r2SCAN gives an ordered alloy with Ge substituting for 1 of 8 In atoms in In1 P1 [F-43m] (neutral In7GeP8 cell of symmetry F-43m, in tension along [111], other stresses relaxed) a length of the most stretched Ge–P bond at 0% tensile strain of 2.466 Å, a length of the most stretched Ge–P bond at 1% tensile strain of 2.481 Å, a length of the most stretched Ge–P bond at 2.5% tensile strain of 2.509 Å, a length of the most stretched Ge–P bond at 5% tensile strain of 2.572 Å, a length of the most stretched Ge–P bond at 7.5% tensile strain of 2.648 Å and a length of the most stretched Ge–P bond at 10% tensile strain of 2.740 Å. PBEsol ΔSCF on r2SCAN+rVV10 geometries predicts that a surface O atom (bonded to Al, and to Hf of the adsorbate; level with the adsorbate-free surface's top heavy atom) beside the adsorbed product of the step O-H* + Hf(NEtMe)4 → O-Hf(NEtMe)3* + HNEtMe on hydroxylated α-Al2O3(0001), with 5.1 terminal OH and 5.1 bridging OH per nm² (coverage 0.73 per nm²) (remark: its lab check passed, but had no case like this; the product may have lower forms) has a BE(O 1s) relative to E_vac of the surface prior to adsorption (single-line experimental calibration) of 535.00 eV and a XPS chemical shift of O 1s from the substrate component of -1.51 eV. rev-vdW-DF2 gives the band of the rock of CH3 bonded to Si (2 modes per cell) at the reacting site after the step SiH3CH3(g) → SiH3* + CH3* (at the two atoms of one dimer (bare Si and bare Si)) on Si(001)-(2×1) slab with the remaining surface sites passivated by hydrogen (2.4 nm² cell) (remark: not checked against measurements; the product may have lower forms) an infrared intensity I_⊥ (per cell, field perpendicular to the surface plane) of 0.1 km/mol. HSE06 predicts that N on O's site near the interface of Al2O3 on Al0.25Ga0.75N(0001) (0.7 Å into the amorphous Al2O3 from interface 1, the Ga face, (0001), of Al0.25Ga0.75N against Al2O3, at a site bonded to 2 Al + 1 Ga) (remark: one site in one model; the glass itself may hold the carrier; a lower electronic state wasn't relaxed; this method missed its lab check; includes rebonding) has a vertical transition level relative to the valence band maximum of Al₀.₂₅Ga₀.₇₅N, q = +3 → +2 of 1.66 eV, a structural relaxation energy after vertical charging, q = +3 to q = +2 of 1.37 eV and a ΔQ = (Σ m_i ΔR_i²)^½ between charge states +3 and +2 of 5.9 amu^½ Å. rev-vdW-DF2 predicts that ε-TaN(10-11), N-terminated, with one N at 2.4 Å depth replaced by In (remark: this method missed its lab check on pure metals; metastable, as a structure with a displaced host atom lies over 1 eV lower) has an In-for-N substitution energy relative to gas-phase InH₃ less 3/2 H₂ (In source) and gas-phase NH₃ less 3/2 H₂ (N sink) of 7.63 eV. r2SCAN predicts that Au segregated at the Σ5 (310)[001] symmetric tilt grain boundary in bcc Mo (substituting on the most open Mo site, one solute atom per 0.78 nm²) (remark: this method missed its lab check) has a ΔE_seg (bulk Mo substitutional reference, negative = exothermic segregation) of -0.91 eV. r2SCAN predicts that an In atom (bonded to 6 O; 3.86 Å from the defect) at an O vacancy holding one H (charge -1; as H on metal; the missing O was bonded to 1 In and 2 Ga; nearest metals Ga at 1.8 Å, Ga at 2.0 Å, In at 2.4 Å, Ga at 2.8 Å and In at 3.1 Å) in amorphous oxide of In and Ga in the atomic ratio 2:1 (remark: not checked against measurements; a learned potential made the glass; it may ionize in a larger cell; metals trap two of the electrons, and in HSE06 such forms are almost never as stable as charge +1; without the cell's charged background, about 0.2 eV higher per unit of positive charge; with the core hole its sign may differ) has an initial-state contribution to the In 1s binding energy shift from the average over In atoms in the defect-free film of -0.12 eV and an initial-state ΔBE(In 1s) vs. the same atom without the defect of -0.08 eV. r2SCAN+rVV10 predicts that an α-In₂Se₃-type monolayer of Al₂SSe₂ (S-Al-Se-Al-Se from the bottom) (relaxed from a polar start, fourfold metal below and sixfold above) (remark: another form is lower than the polar one) has an in-plane lattice parameter a of 3.679 Å.